First-principles data

| Compound | Space group | Case | Theory | Remark | Result | experiment |
|---|---|---|---|---|---|---|
| Ba₃O | No. 67 | - | SCAN+rVV10 | - | density of electronic states g(E) within roughly 0.2 eV on either side of the Fermi level 1.076 states/eV per atom | - |
| TaW₂Se₆ | No. 8 | lattice fixed to that of W₂VSe₆ | optB88-vdW | - | density of electronic states g(E) within roughly 0.2 eV on either side of the Fermi level 0.393 states/eV per atom | - |
| CoLa₂MgC | No. 123 | pressure: 6 GPa | r²SCAN | - | density of electronic states g(E) within roughly 0.2 eV on either side of the Fermi level 0.658 states/eV per atom | - |
| V3Ta5 | P4/mmm | +2% biaxial strain in the (001) plane, other dimensions held | r²SCAN | - | density of electronic states g(E) within roughly 0.2 eV on either side of the Fermi level 1.637 states/eV per atom; average in-plane stress (σxx + σyy)/2 (tensile > 0) 7.921 GPa | - |
| In₂Te | No. 63 | - | LDA | - | density of electronic states g(E) within roughly 0.2 eV on either side of the Fermi level 0.424 states/eV per atom | - |
| SO2 | P42/mnm | - | LDA | - | density of electronic states g(E) within roughly 0.2 eV on either side of the Fermi level 0.100 states/eV per atom; energy difference ΔE with respect to the Aea2 phase 846.0 meV/atom | - |
| Al5SiS4 | I4/m | at 4 GPa | r²SCAN | - | density of electronic states g(E) within roughly 0.2 eV on either side of the Fermi level 0.240 states/eV per atom | - |
| Rh₃Nb | No. 194 | - | rSCAN | - | density of electronic states g(E) within roughly 0.2 eV on either side of the Fermi level 0.629 states/eV per atom | - |
| ZnCrTi₂ | No. 123 | - | MS-PBEl | - | density of electronic states g(E) within roughly 0.2 eV on either side of the Fermi level 0.953 states/eV per atom; avg. Fermi velocity vF 2.743 10⁵ m/s | - |
| BiSnCu | No. 166 | - | rVV10 | - | density of electronic states g(E) within roughly 0.2 eV on either side of the Fermi level 0.423 states/eV per atom; GH 11.69 GPa; Young's modulus (Voigt–Reuss–Hill average) 32.71 GPa; c11 72.51 GPa; c12 41.40 GPa; c13 50.18 GPa | - |
| Co6SiGe3 | Cm | -3.6% uniaxial strain along [001] | GGA-PBEsol | - | density of electronic states g(E) within roughly 0.2 eV on either side of the Fermi level 0.438 states/eV per atom; E_strained − E_unstrained 12.55 meV/atom; uniaxial tensile stress (negative in compression) -9.259 GPa | - |
| In2Pb | Fm-3m | - | r²SCAN | doubtful | density of electronic states g(E) within roughly 0.2 eV on either side of the Fermi level 0.265 states/eV per atom | - |
| GaPt₃Y₄ | No. 25 | +2% isotropic strain within the (001) plane | GGA-PBEsol | - | density of electronic states g(E) within roughly 0.2 eV on either side of the Fermi level 0.637 states/eV per atom; E_strained − E_unstrained 6.570 meV/atom; average in-plane stress (σxx + σyy)/2 (tensile > 0) 2.455 GPa | - |
| CrV₂TiC₄ | No. 160 | -0.75% isotropic strain within the (0001) plane | r²SCAN | - | density of electronic states g(E) within roughly 0.2 eV on either side of the Fermi level 0.461 states/eV per atom; E_strained − E_unstrained 2.074 meV/atom; average in-plane stress (σxx + σyy)/2 (tensile > 0) -5.050 GPa | - |
| PtRhFe | No. 107 | - | GGA-PBEsol | not the ground state | density of electronic states g(E) within roughly 0.2 eV on either side of the Fermi level 1.325 states/eV per atom; avg. Fermi velocity vF 3.395 10⁵ m/s; spin polarization P close to the Fermi level 25.99 %; GH 111.8 GPa; Young's modulus (Voigt–Reuss–Hill average) 289.9 GPa; c11 433.2 GPa | - |
| MnS₂ (manganese disulfide) | No. 164 | +3.6% isotropic strain within the (0001) plane | rev-vdW-DF2 | - | density of electronic states g(E) within roughly 0.2 eV on either side of the Fermi level 0.485 states/eV per atom; avg. Fermi velocity vF 2.103 10⁵ m/s; spin polarization P close to the Fermi level -67.93 %; largest on-site spin moment 2.872 Bohr magnetons; magneto-crystalline anisotropy energy per atom (positive values indicate an easy axis) -0.007 meV/atom; magnetocrystalline anisotropy energy per unit volume (positive values favor an easy axis) -0.068 MJ/m³ | unstrained MnS2 (pyrite, Pa-3): ordered moment = 5 μB (for Mn) |
| Pd₂AgY₃Si₂Ge | No. 38 | +2% strain applied along the [100] axis | BLYP | - | density of electronic states g(E) within roughly 0.2 eV on either side of the Fermi level 0.588 states/eV per atom | - |
| LiYbCu2P2 | P-3m1 | - | r²SCAN | doubtful: two programs disagree under PBEsol | density of electronic states g(E) within roughly 0.2 eV on either side of the Fermi level 1.041 states/eV per atom | - |
| AgHfSi₂ | No. 129 | - | LAK | - | density of electronic states g(E) within roughly 0.2 eV on either side of the Fermi level 0.375 states/eV per atom | - |
| AlCo₂ | No. 194 | lattice fixed to that of Pd₂Al | LDA | - | density of electronic states g(E) within roughly 0.2 eV on either side of the Fermi level 2.132 states/eV per atom; spin polarization P close to the Fermi level -75.63 %; largest on-site spin moment 1.470 Bohr magnetons | - |
| Cu2Au3Ge | Cmmm | - | BEEF-vdW | - | density of electronic states g(E) within roughly 0.2 eV on either side of the Fermi level 0.297 states/eV per atom | - |
| Zn₆NiIrBa₂ | No. 166 | +2% strain along the [1-100] axis, no transverse cell relaxation | r²SCAN | - | density of electronic states g(E) within roughly 0.2 eV on either side of the Fermi level 0.276 states/eV per atom; E_strained − E_unstrained 2.662 meV/atom; uniaxial tensile stress (negative in compression) 1.959 GPa | - |
| UGeSe | No. 139 | +1.5% strain applied along the [001] axis | mBEEF | - | density of electronic states g(E) within roughly 0.2 eV on either side of the Fermi level 1.594 states/eV per atom; spin polarization P close to the Fermi level 87.10 %; largest on-site spin moment 2.152 Bohr magnetons | unstrained UGeSe (UGeTe type, I4/mmm): ordered moment = 0.3 μB (for U) |
| AlRhU | No. 189 | +2.25% strain along the [0001] axis, no transverse cell relaxation | GGA-PBEsol | - | density of electronic states g(E) within roughly 0.2 eV on either side of the Fermi level 1.700 states/eV per atom; spin polarization P close to the Fermi level 51.81 %; largest on-site spin moment 1.638 Bohr magnetons; E_strained − E_unstrained 6.289 meV/atom; uniaxial tensile stress (negative in compression) 4.968 GPa | unstrained AlRhU (ZrNiAl type, P-62m): ordered moment = 0.94 μB (for U, polarized neutron diffraction) |
| ZnMg₅ | No. 38 | +1% isotropic strain within the (100) plane | HISS | - | density of electronic states g(E) within roughly 0.2 eV on either side of the Fermi level 0.305 states/eV per atom; E_strained − E_unstrained 1.324 meV/atom; average in-plane stress (σxx + σyy)/2 (tensile > 0) 0.893 GPa | - |
| MgSc₂CSn | No. 123 | - | BEEF-vdW | - | density of electronic states g(E) within roughly 0.2 eV on either side of the Fermi level 0.154 states/eV per atom; GH 75.92 GPa; Young's modulus (Voigt–Reuss–Hill average) 177.8 GPa; c11 206.7 GPa; c12 34.34 GPa; c13 41.18 GPa | - |
| Ga₄Ta₂Sc | No. 139 | -0.75% isotropic strain within the (001) plane | r2SCAN+SOC | - | density of electronic states g(E) within roughly 0.2 eV on either side of the Fermi level 0.345 states/eV per atom; E_strained − E_unstrained 1.827 meV/atom; average in-plane stress (σxx + σyy)/2 (tensile > 0) -2.287 GPa | - |
| Bi2Sb2Se3Te3 | Pm | - | GGA-PBEsol | - | density of electronic states g(E) within roughly 0.2 eV on either side of the Fermi level 0.151 states/eV per atom | - |
| CuRuTaMg | No. 216 | - | r²SCAN | - | density of electronic states g(E) within roughly 0.2 eV on either side of the Fermi level 0.582 states/eV per atom; avg. Fermi velocity vF 4.405 10⁵ m/s; GH 55.29 GPa; Young's modulus (Voigt–Reuss–Hill average) 149.9 GPa; c11 212.2 GPa; c12 154.0 GPa | - |
| Hf₂YN₃ | No. 139 | - | OFR2 | - | density of electronic states g(E) within roughly 0.2 eV on either side of the Fermi level 0.234 states/eV per atom | - |
| Sn₃Se₄ | No. 12 | - | TM | - | density of electronic states g(E) within roughly 0.2 eV on either side of the Fermi level 0.402 states/eV per atom | - |
| SnAgY | No. 186 | +3.6% biaxial strain parallel to (0001), zero out-of-plane strain | r²SCAN | - | density of electronic states g(E) within roughly 0.2 eV on either side of the Fermi level 0.147 states/eV per atom; E_strained − E_unstrained 36.78 meV/atom; average in-plane stress (σxx + σyy)/2 (tensile > 0) 6.279 GPa | - |